Simulation summary

Crystal	Symmetry	Method	Colour CIELAB (L*)	Colour CIELAB (a*)	Colour CIELAB (b*)	Colour CIELAB (C*)
monoclinic La3Rh7As4	C2/m, no. 12	r²SCAN	76	2	3	4